Computed values

1. MoTe2, Al substituting for Mo in a sheet, 6.25% Al: HSE06 electron affinity 4.31 eV
2. Ga1 In2 P3 (Pmn21), Si-on-Ga substitution (Si_Ga), substitution level 1/4: HSE06 calculated widest gap near the Fermi level 1.172 eV, calculated gap between filled and empty levels 0.000 eV
3. F1 H2 K2 Rb1 (I4/mmm), neutral H-site vacancy (V_H), 30-atom supercell, referenced to the pure elements: SevenNet-l3i5 (machine-learned potential) formation energy 0.15 eV
4. Mn1 Pd4 Ti3 (P4/mmm), neutral Mn antisite on the Ti site (Mn_Ti) (8-fold site), 32-atom supercell, referenced to the pure elements: PBEsol formation energy 1.13 eV
5. Al1 Nb1 Ti1 W1(110) surface (P4mm), 11.5 Å thick: HSE06 calculated band gap 0.00 eV
6. Cr1 Se4 Te2 W2 (P3m1), N-on-Se substitution (N_Se) (site 1 of 4), substitution level 1/16: r2SCAN+rVV10 lattice constant a 3.359 Å, lattice constant c 20.92 Å, mean distance from the doped site to its 3 nearest neighbours 2.006 Å
7. Sc2RuIr (Fm-3m): PBEsol volume 16.0 Å³ per atom
8. ordered BiSbSe1.5Te1.5, S-on-Se substitution (S_Se) (3-fold site) in a sheet, substitution level 1/6: PBEsol+D3 (remark: doubtful) electron affinity 5.07 eV
9. AsSe2 (C2/m), sheet, 2 layers: HSE06+D3 calculated band gap 1.29 eV
10. La2NiGaSi2 (Imm2), (100) surface, 8.3 Å film: r2SCAN density of states within about 0.2 eV of the Fermi level 0.591 states/eV per atom
11. Ir1 La2 Pd1(010) surface (P21/m), 4.4 Å thick: N12 work function 1.98 eV
12. ordered Li3As0.5Sb0.5 (P-6m2): mBEEF hole mass (harmonic mean over directions) 0.446 m_e
13. Ga4AlP5 (R3m): PBEsol volume 20.2 Å³ per atom
14. Au4 La1 Mg2 Zn1(11-20) surface (R-3m), 9.0 Å thick: HSE06 density of states within about 0.2 eV of the Fermi level 0.477 states/eV per atom
15. Au1 Br4 Cs5(100) surface (I4/mmm), 10.2 Å thick: HSE12 electron affinity 1.30 eV
16. Sn1 Ta1(001) surface (P213), 8.1 Å thick: PBEsol density of states within about 0.2 eV of the Fermi level 0.573 states/eV per atom
17. Ga2O3 (Pbcn), (010) surface, 7.5 Å film: HSE06 calculated smallest direct gap 2.651 eV [experiment: bulk Ga2O3 (β, C2/m): smallest direct gap = 4.9 eV (ARPES)]
18. Al2 S3 Te2 (C2/m): r2SCAN+D3(BJ) volume 25.7 Å³ per atom
19. 2H-barium nickelate (P63/mmc), vanadium-on-Ni substitution, substitution level 1/6: r2SCAN+rVV10 substitution energy -4.82 eV
20. B2 cobalt aluminide (Pm-3m), Hf-on-Al substitution (Hf_Al), 12.5% Hf doping: LDA density of states within about 0.4 eV of the Fermi level 0.563 states/eV per atom, largest spin moment on one atom 0.000 μB
21. Ge1 Pt9 Ti2 (P4/mmm), neutral Pt-site vacancy (V_Pt) (site 1 of 4), 24-atom supercell, referenced to the pure elements: MACE-MPA-0 (machine-learned potential) formation energy 0.89 eV
22. B1 yttrium nitride, Pt-on-Y substitution (Pt_Y), substitution level 1/16: r2SCAN+rVV10 net spin moment of the cell 1 μB, largest spin moment on one atom 0.566 μB
23. Br5 K2 Ni1 (P4/mmm): PBEsol density of states within about 0.4 eV of the Fermi level 0.241 states/eV per atom
24. Ni1 Ru1 W2 (P4/mmm), Cu-on-Ru substitution (Cu_Ru), substitution level 1/8: HSE06 density of states within about 0.4 eV of the Fermi level 0.431 states/eV per atom
25. BGO (bismuth germanate): PBEsol formation energy -1.53 eV per atom
26. orthorhombic YTiO3, Mg-on-Y substitution (Mg_Y), substitution level 1/8: PBEsol substitution energy 1.53 eV
27. YPt2Ni3 (P6/mmm): r2SCAN (remark: doubtful) spin polarisation near the Fermi level -41.69 %, largest spin moment on one atom 0.635 μB
28. Ti3Si5Ge (C2): PET-MAD-S 1.6 (machine-learned potential) volume 14.2 Å³ per atom
29. Sc1 Te4, (100)-oriented film, around 13 Å in thickness: HSE12s+SOC calculated band gap 0.45 eV
30. Cu15 In4 (P4/mmm): r2SCAN (remark: doubtful: the k-mesh, or the interpolation on it, may be too coarse) lattice constant a 3.793 Å, lattice constant c 18.21 Å
31. Ba1 In1 Sb1 (Pnma): PBEsol calculated gap between filled and empty levels 0.000 eV
32. As1 In6 N1 P4 (R3): r2SCAN lattice constant a 7.068 Å, lattice constant c 20.04 Å